{"compound": "discandium carbide (Sc₂C)", "space_group": "P3̄m1, No. 164", "method": "DFT (PBE)", "formation energy [eV per atom]": -0.43}
{"compound": "RuSi4P4", "space_group": "P1", "method": "DFT (r2SCAN)", "formation energy [eV per atom]": -0.24}
{"compound": "GdBrF", "space_group": "R3m", "method": "r²SCAN+rVV10", "formation energy [eV per atom]": -2.74}
{"compound": "MgH₂P₂O₅", "space_group": "P4̄, No. 81", "method": "DFT (PBE)", "formation energy [eV per atom]": -1.83}
{"compound": "seleninyl fluoride (SeOF₂)", "space_group": "Pca2₁, No. 29", "method": "r²SCAN+D4", "formation energy [eV per atom]": -1.46}
{"compound": "CaTi2O5", "space_group": "Pmmn", "method": "DFT (r2SCAN)", "formation energy [eV per atom]": -3.38}
{"compound": "PdHfSb", "space_group": "Pnma, No. 62", "method": "DFT (r2SCAN)", "formation energy [eV per atom]": -0.62}
{"compound": "silicon (Si)", "space_group": "P2₁/m, No. 11", "method": "DFT (r2SCAN)", "formation energy [eV per atom]": 0.06}
{"compound": "CsHgBO3", "space_group": "P-6", "method": "r²SCAN+rVV10", "formation energy [eV per atom]": -1.70}
{"compound": "ZnMn₃", "space_group": "Cmcm, No. 63", "method": "DFT (r2SCAN)", "formation energy [eV per atom]": -0.06}
{"compound": "defect chalcopyrite manganese gallium selenide", "method": "r²SCAN+rVV10", "formation energy [eV per atom]": -0.77}
{"compound": "GaHg₂AgTe₄", "space_group": "P4̄m2, No. 115", "method": "DFT (r2SCAN)", "formation energy [eV per atom]": -0.19}
{"compound": "NbLiRb₂S₄", "space_group": "Fddd, No. 70", "method": "r²SCAN+rVV10", "formation energy [eV per atom]": -1.43}
{"compound": "UAuCsNTe", "space_group": "P4/nmm, No. 129", "method": "DFT (r2SCAN)", "formation energy [eV per atom]": -1.17}
{"compound": "MgBi", "space_group": "R-3m", "method": "r²SCAN+rVV10", "formation energy [eV per atom]": -0.20}
{"compound": "Sr₅BaO₆", "space_group": "Cmmm, No. 65", "method": "DFT (r2SCAN)", "formation energy [eV per atom]": -2.92}